Calculated properties

With r2SCAN, we obtain for the Si(111)/Nb3Ge interface an interfacial energy σ of 0.10 J/m².